- AlGaIn2S6 (space group P-6m2, no. 187): PBEsol+D3(BJ)-ATM lowest optical phonon at the zone centre (negative if imaginary) -118.9 cm⁻¹